compound & space group & system & method & remark & result \\
\hline
monoclinic palladium selenide (Pd$_{5}$Se$_{4}$) & P2$_{1}$/c & iodine substituting for selenium ($\mathrm{I_{Se}}$) (site 1 of 2), site fraction 1/16 & DFT-PBEsol & - & density of states within about 0.4 eV of the Fermi level 0.445 states/eV per atom \\
monoclinic Zr$_{7}$C$_{3}$N$_{4}$ & Cm & fluorine substituting for nitrogen ($\mathrm{F_{N}}$) (site 2 of 4), site fraction 1/12 & DFT-PBEsol & - & density of states within about 0.4 eV of the Fermi level 0.265 states/eV per atom \\
hexagonal lanthanum nickel phosphide (LaNiP) & P6$_{3}$/mmc & palladium substituting for nickel ($\mathrm{Pd_{Ni}}$), site fraction 1/12 & hybrid DFT (HSE06) & - & density of states within about 0.4 eV of the Fermi level 0.345 states/eV per atom \\
cubic intermetallic ScMnNi$_{4}$ & F$\bar{4}$3m & - & DFT (r2SCAN) & - & density of states within about 0.4 eV of the Fermi level 0.740 states/eV per atom; spin polarisation near the Fermi level -49.08 %; largest spin moment on one atom 4.119 μB \\
trigonal TaVCSi & P$\bar{3}$m1 & oxygen substituting for carbon ($\mathrm{O_{C}}$) (next to 6 V), site fraction 1/8 & AM05 & - & density of states within about 0.4 eV of the Fermi level 0.479 states/eV per atom \\
tetragonal intermetallic Pd$_{3}$Ni & P4/mmm & neutral palladium vacancy ($\mathrm{V_{Pd}}$) (next to 4 Ni and 8 Pd), calculated in a cell of 32 atoms & DFT-PBEsol & - & density of states within about 0.4 eV of the Fermi level 1.481 states/eV per atom; spin polarisation near the Fermi level -37.53 %; net spin moment of the cell 13.41 μB; largest spin moment on one atom 0.940 μB \\
tetragonal intermetallic Sc$_{5}$ZrAu$_{4}$ & P4/mmm & - & OFR2 & - & density of states within about 0.4 eV of the Fermi level 0.903 states/eV per atom \\
hexagonal intermetallic PdCu$_{6}$Zn & P$\bar{6}$m2 & tin substituting for zinc ($\mathrm{Sn_{Zn}}$), site fraction 1/6 & DFT (r2SCAN) & - & density of states within about 0.4 eV of the Fermi level 0.309 states/eV per atom \\
rhombohedral intermetallic Sr$_{2}$IrZn & R3m & lanthanum substituting for strontium ($\mathrm{La_{Sr}}$) (site 1 of 2), site fraction 1/14 & BLYP & - & density of states within about 0.4 eV of the Fermi level 0.564 states/eV per atom \\
rhombohedral intermetallic Sc$_{4}$CoZnGa$_{2}$ & R$\bar{3}$m & neutral antisite zinc on the cobalt sublattice ($\mathrm{Zn_{Co}}$), calculated in a cell of 32 atoms & hybrid DFT (HSE06) & - & density of states within about 0.4 eV of the Fermi level 0.370 states/eV per atom; spin polarisation near the Fermi level 4.45 %; net spin moment of the cell 1.384 μB; largest spin moment on one atom 1.876 μB \\
triclinic palladium sulfide (Pd$_{5}$S$_{2}$) & P$\bar{1}$ & - & DFT (LDA) & - & density of states within about 0.4 eV of the Fermi level 0.618 states/eV per atom \\
rhombohedral silver tin selenide (Ag$_{4}$Sn$_{3}$Se$_{8}$) & R$\bar{3}$m & neutral antisite selenium on the tin sublattice ($\mathrm{Se_{Sn}}$), calculated in a cell of 30 atoms & DFT-PBEsol & - & density of states within about 0.4 eV of the Fermi level 0.322 states/eV per atom \\
trigonal Al$_{3}$CuNiPdY$_{3}$ & P3 & neutral antisite palladium on the aluminum sublattice ($\mathrm{Pd_{Al}}$), calculated in a cell of 27 atoms & HSE12 & - & density of states within about 0.4 eV of the Fermi level 0.488 states/eV per atom \\
cubic intermetallic BaFeAl$_{3}$ & Pm$\bar{3}$m & neutral interstitial carbon ($\mathrm{C_{i}}$), calculated in a cell of 35 atoms & HSE12s & - & density of states within about 0.4 eV of the Fermi level 0.259 states/eV per atom \\
triclinic intermetallic Rh$_{3}$Ga$_{5}$ & P$\bar{1}$ & aluminum substituting for gallium ($\mathrm{Al_{Ga}}$) (site 2 of 5), site fraction 1/20 & DFT (r2SCAN) & - & density of states within about 0.4 eV of the Fermi level 0.264 states/eV per atom \\
VRhSb & F-43m & neutral Rh vacancy, 24-atom cell & DFT-PBEsol & - & density of states within about 0.4 eV of the Fermi level 0.797 states/eV per atom; spin polarisation near the Fermi level 69.42 %; net spin moment of the cell 8.996 μB; largest spin moment on one atom 1.885 μB \\
tetragonal intermetallic Ca$_{2}$PtPd$_{3}$Al$_{4}$ & P$\bar{4}$m2 & neutral interstitial carbon ($\mathrm{C_{i}}$), calculated in a cell of 30 atoms & hybrid DFT (HSE06) & - & density of states within about 0.4 eV of the Fermi level 0.358 states/eV per atom \\
orthorhombic BiZn$_{2}$Ti$_{2}$La$_{4}$As$_{3}$O$_{4}$ & Fmm2 & - & hybrid DFT (HSE06) & - & density of states within about 0.4 eV of the Fermi level 0.342 states/eV per atom \\
MgPd4In3 & I4/mmm & - & HSE12 & - & density of states within about 0.4 eV of the Fermi level 0.257 states/eV per atom \\
tetragonal intermetallic Ca$_{2}$MnPd$_{9}$ & P4/mmm & neutral palladium vacancy ($\mathrm{V_{Pd}}$) (site 2 of 4), calculated in a cell of 24 atoms & DFT (r2SCAN) & - & density of states within about 0.4 eV of the Fermi level 0.669 states/eV per atom; spin polarisation near the Fermi level -10.69 %; net spin moment of the cell 10.51 μB; largest spin moment on one atom 4.298 μB \\
rock-salt TiC & Fm-3m & Lu substituting for Ti, 1 in 16 & DFT (r2SCAN) & - & density of states within about 0.4 eV of the Fermi level 0.152 states/eV per atom \\
trigonal Nb$_{3}$Si$_{5}$C$_{8}$ & P3m1 & tantalum substituting for niobium ($\mathrm{Ta_{Nb}}$) (site 3 of 3), dopant: Ta, 8.33% & r²SCAN+SOC & - & density of states within about 0.4 eV of the Fermi level 0.321 states/eV per atom \\
tetragonal lanthanum iridium tin germanide (La$_{2}$Ir$_{4}$Sn$_{3}$Ge) & P$\bar{4}$m2 & neutral tin vacancy ($\mathrm{V_{Sn}}$) (4-fold site), calculated in a cell of 30 atoms & DFT (r2SCAN) & - & density of states within about 0.4 eV of the Fermi level 0.498 states/eV per atom \\
hexagonal intermetallic Mg$_{15}$Y & P$\bar{6}$m2 & lead substituting for magnesium ($\mathrm{Pb_{Mg}}$) (site 1 of 5), site fraction 1/45 & DFT (r2SCAN) & - & density of states within about 0.4 eV of the Fermi level 0.461 states/eV per atom \\
orthorhombic molybdenum rhenium selenide (MoReSe$_{4}$) & Pmmn & - & rVV10 & - & density of states within about 0.4 eV of the Fermi level 0.435 states/eV per atom; shear modulus (Hill average) 27.65 GPa; Young's modulus (Hill average) 69.26 GPa; Poisson's ratio (Hill average) 0.253 \\
RhBi4 & C2/m & neutral N interstitial, 30-atom cell & vdW-DF-cx & - & density of states within about 0.4 eV of the Fermi level 0.515 states/eV per atom \\
Ti6NbMoCo4 & I4/mmm & - & DFT-PBEsol & - & density of states within about 0.4 eV of the Fermi level 1.025 states/eV per atom; shear modulus (Hill average) 52.27 GPa; Young's modulus (Hill average) 143.2 GPa; highest zone-centre vibration of the computed cell 329.6 cm⁻¹; energy of mixing from Ti3MoCo2 and Ti3NbCo2 in the P4/mmm structure 11.65 meV/atom; Poisson's ratio (Hill average) 0.370 \\
orthorhombic intermetallic AuAg$_{2}$ & Fddd & palladium substituting for gold ($\mathrm{Pd_{Au}}$), site fraction 1/8 & rev-vdW-DF2 & - & density of states within about 0.4 eV of the Fermi level 0.306 states/eV per atom \\
Heusler Ga$_{2}$IrLi & - & neutral antisite gallium on the iridium sublattice ($\mathrm{Ga_{Ir}}$), calculated in a cell of 32 atoms & DFT (LDA) & - & density of states within about 0.4 eV of the Fermi level 0.342 states/eV per atom \\
W3Pt & Pm-3n & - & DFT-PBEsol & - & density of states within about 0.4 eV of the Fermi level 0.876 states/eV per atom \\
hexagonal intermetallic Sr$_{7}$Ag$_{3}$ & P6$_{3}$mc & lithium substituting for silver ($\mathrm{Li_{Ag}}$), dopant: Li, 16.7% & DFT (r2SCAN) & - & density of states within about 0.4 eV of the Fermi level 0.896 states/eV per atom \\
Ca6VO8 & I4/mmm & - & OFR2 & doubtful: the average over energy may be far from the value at the Fermi level itself, and can even change the other way & density of states within about 0.4 eV of the Fermi level 0.269 states/eV per atom \\